Computed values

Formula	Symmetry	Method	Result
ordered MgTe0.5Se0.5	R3m	r²SCAN+rVV10	largest squared coupling factor of the longitudinal thickness mode 1.3 %; largest d_33 over all crystal orientations 5.2 pC/N; maximum longitudinal piezoelectric stress coefficient 0.25 C/m²; maximum effective transverse piezoelectric coefficient e31,f 0.19 C/m²; g_33,max 81.7 mV m/N; highest thin-film figure of merit for energy harvesting (e31,f²/ε) 0.6 GPa
ZnMg2S3	Cc	r²SCAN+rVV10	largest squared coupling factor of the longitudinal thickness mode 1.6 %; largest d_33 over all crystal orientations 4.8 pC/N; maximum longitudinal piezoelectric stress coefficient 0.33 C/m²; maximum effective transverse piezoelectric coefficient e31,f 0.30 C/m²; g_33,max 74.9 mV m/N; highest thin-film figure of merit for energy harvesting (e31,f²/ε) 1.5 GPa
InGaTeO6	P321	DFT (r2SCAN)	largest squared coupling factor of the longitudinal thickness mode 0.0 %; largest d_33 over all crystal orientations 0.6 pC/N; maximum longitudinal piezoelectric stress coefficient 0.08 C/m²; maximum effective transverse piezoelectric coefficient e31,f 0.23 C/m²; g_33,max 5.8 mV m/N; highest thin-film figure of merit for energy harvesting (e31,f²/ε) 0.5 GPa
ZnCd2S3	Imm2	DFT (r2SCAN)	largest squared coupling factor of the longitudinal thickness mode 1.0 %; largest d_33 over all crystal orientations 4.8 pC/N; maximum longitudinal piezoelectric stress coefficient 0.30 C/m²; maximum effective transverse piezoelectric coefficient e31,f 0.30 C/m²; g_33,max 57.9 mV m/N; highest thin-film figure of merit for energy harvesting (e31,f²/ε) 1.1 GPa
La2Bi4O9	C2	DFT (r2SCAN)	largest squared coupling factor of the longitudinal thickness mode 7.03 %; largest d_33 over all crystal orientations 24.0 pC/N; maximum longitudinal piezoelectric stress coefficient 1.77 C/m²; maximum effective transverse piezoelectric coefficient e31,f 1.88 C/m²; g_33,max 59.5 mV m/N; highest thin-film figure of merit for energy harvesting (e31,f²/ε) 7.8 GPa
ScB3O6	C2	DFT (r2SCAN)	largest squared coupling factor of the longitudinal thickness mode 11.6 %; maximum longitudinal piezoelectric stress coefficient 1.05 C/m²; maximum effective transverse piezoelectric coefficient e31,f 1.24 C/m²; g_33,max 359.1 mV m/N; piezoelectric d coefficient for hydrostatic loading 18.8 pC/N
LiNi2H3P4O14	Cc	r²SCAN+U, with HSE06's ε∞	largest squared coupling factor of the longitudinal thickness mode 5.1 %; g_33,max 87.2 mV m/N; highest thin-film figure of merit for energy harvesting (e31,f²/ε) 0.8 GPa; maximum thickness-shear mode (TSM) coupling k² 1.4 %
CoY3O6	Cmc2_1	r²SCAN, with HSE06's ε∞	largest squared coupling factor of the longitudinal thickness mode 0.2 %; g_33,max 21.9 mV m/N; highest thin-film figure of merit for energy harvesting (e31,f²/ε) 1.7 GPa; maximum thickness-shear mode (TSM) coupling k² 1.9 %
Mg3Si9B36C	R3m	DFT (r2SCAN)	largest squared coupling factor of the longitudinal thickness mode 1.5 %; largest d_33 over all crystal orientations 3.1 pC/N; maximum longitudinal piezoelectric stress coefficient 1.05 C/m²; maximum effective transverse piezoelectric coefficient e31,f 0.12 C/m²; g_33,max 14.2 mV m/N; highest thin-film figure of merit for energy harvesting (e31,f²/ε) 0.1 GPa
SnCdK2O4	C2	DFT (r2SCAN)	largest squared coupling factor of the longitudinal thickness mode 20.1 %; largest d_33 over all crystal orientations 65.5 pC/N; maximum longitudinal piezoelectric stress coefficient 1.06 C/m²; maximum effective transverse piezoelectric coefficient e31,f 1.89 C/m²; g_33,max 399.5 mV m/N; highest thin-film figure of merit for energy harvesting (e31,f²/ε) 28.9 GPa
ordered Mg0.25Zn0.75O	Cm	DFT (r2SCAN)	largest squared coupling factor of the longitudinal thickness mode 10.7 %; largest d_33 over all crystal orientations 13.4 pC/N; maximum longitudinal piezoelectric stress coefficient 1.36 C/m²; maximum effective transverse piezoelectric coefficient e31,f 1.37 C/m²; g_33,max 131.2 mV m/N; highest thin-film figure of merit for energy harvesting (e31,f²/ε) 22.0 GPa
Al4GeS7	Pmn2_1	DFT (r2SCAN)	largest squared coupling factor of the longitudinal thickness mode 6.3 %; maximum longitudinal piezoelectric stress coefficient 0.47 C/m²; piezoelectric d coefficient for hydrostatic loading 7.8 pC/N; minimum principal strain per unit electric field along the polar axis -2.7 pC/N
Ag2MnGeSe4	I-4	r²SCAN, with PBEsol+U's ε∞	largest squared coupling factor of the longitudinal thickness mode 0.7 %; g_33,max 61.6 mV m/N; highest thin-film figure of merit for energy harvesting (e31,f²/ε) 1.0 GPa
MnMg4Se5	I-4	r²SCAN+rVV10, with HSE06's ε∞	largest squared coupling factor of the longitudinal thickness mode 1.3 %; g_33,max 84.8 mV m/N; highest thin-film figure of merit for energy harvesting (e31,f²/ε) 0.9 GPa; maximum thickness-shear mode (TSM) coupling k² 3.3 %
HgLi2GeO4	I-42m	DFT (r2SCAN)	largest squared coupling factor of the longitudinal thickness mode 4.5 %; largest d_33 over all crystal orientations 8.3 pC/N; maximum longitudinal piezoelectric stress coefficient 0.89 C/m²; maximum effective transverse piezoelectric coefficient e31,f 0.88 C/m²; g_33,max 74.4 mV m/N; highest thin-film figure of merit for energy harvesting (e31,f²/ε) 7.2 GPa
InAl7N8	Cm	DFT (r2SCAN)	largest squared coupling factor of the longitudinal thickness mode 5.6 %; largest d_33 over all crystal orientations 4.91 pC/N; maximum longitudinal piezoelectric stress coefficient 1.35 C/m²; maximum effective transverse piezoelectric coefficient e31,f 0.96 C/m²; g_33,max 52.9 mV m/N; highest thin-film figure of merit for energy harvesting (e31,f²/ε) 10.4 GPa
KNa2GdBr6	R3	r²SCAN+rVV10, with HSE06's ε∞	largest squared coupling factor of the longitudinal thickness mode 1.6 %; g_33,max 194.2 mV m/N; highest thin-film figure of merit for energy harvesting (e31,f²/ε) 0.2 GPa; maximum thickness-shear mode (TSM) coupling k² 1.7 %
ordered Cd0.2Zn0.8O	I-4m2	DFT (r2SCAN)	largest squared coupling factor of the longitudinal thickness mode 6.0 %; largest d_33 over all crystal orientations 11.3 pC/N; maximum longitudinal piezoelectric stress coefficient 1.10 C/m²; maximum effective transverse piezoelectric coefficient e31,f 1.21 C/m²; g_33,max 102.6 mV m/N; highest thin-film figure of merit for energy harvesting (e31,f²/ε) 15.1 GPa
V2Si2O7	P-1	a symmetry test for piezoelectricity	largest squared coupling factor of the longitudinal thickness mode 0.0 %; largest d_33 over all crystal orientations 0.0 pC/N; abs(d_33) 0.0 pC/N; maximum longitudinal piezoelectric stress coefficient 0.00 C/m²; maximum effective transverse piezoelectric coefficient e31,f 0.00 C/m²; g_33,max 0.0 mV m/N
BaZrSi3O9 (barium zirconium silicate)	P-6c2	DFT (r2SCAN)	largest squared coupling factor of the longitudinal thickness mode 0.2 %; largest d_33 over all crystal orientations 1.6 pC/N; maximum longitudinal piezoelectric stress coefficient 0.17 C/m²; maximum effective transverse piezoelectric coefficient e31,f 0.24 C/m²; g_33,max 20.9 mV m/N; highest thin-film figure of merit for energy harvesting (e31,f²/ε) 0.7 GPa
Li2NiSiO4 (lithium nickel silicate)	Pmn2_1	r²SCAN+U, with HSE06's ε∞	largest squared coupling factor of the longitudinal thickness mode 12.5 %; g_33,max 143.8 mV m/N; highest thin-film figure of merit for energy harvesting (e31,f²/ε) 17.1 GPa; maximum thickness-shear mode (TSM) coupling k² 13.6 %
ferroelectric sodium nitrite	-	DFT (r2SCAN)	largest squared coupling factor of the longitudinal thickness mode 1.1 %; largest d_33 over all crystal orientations 8.9 pC/N; maximum longitudinal piezoelectric stress coefficient 0.11 C/m²; maximum effective transverse piezoelectric coefficient e31,f 0.22 C/m²; g_33,max 249.4 mV m/N; highest thin-film figure of merit for energy harvesting (e31,f²/ε) 1.4 GPa
ordered In0.5Al0.5N	Pna2_1	DFT (r2SCAN)	largest squared coupling factor of the longitudinal thickness mode 4.3 %; largest d_33 over all crystal orientations 5.37 pC/N; maximum longitudinal piezoelectric stress coefficient 1.20 C/m²; maximum effective transverse piezoelectric coefficient e31,f 0.99 C/m²; g_33,max 49.5 mV m/N; highest thin-film figure of merit for energy harvesting (e31,f²/ε) 9.6 GPa
RhNiTeO6	P4_2nm	PBEsol+U	largest squared coupling factor of the longitudinal thickness mode 0.3 %; largest d_33 over all crystal orientations 2.1 pC/N; maximum longitudinal piezoelectric stress coefficient 0.33 C/m²; maximum effective transverse piezoelectric coefficient e31,f 0.64 C/m²; g_33,max 12.4 mV m/N; highest thin-film figure of merit for energy harvesting (e31,f²/ε) 2.5 GPa